| formula | space group | case | functional | remark | result |
|---|---|---|---|---|---|
| MgTe | R-3m | sheet, 2 layers | rMS-RPBEl | - | ionization potential (IP) 5.78 eV |
| ZnCuLaMg(110) surface | F4̄3m, cubic | 9.7 Å thick film | HISS | doubtful: it includes the strain energy of another functional's geometry | surface energy 0.97 J/m^2 |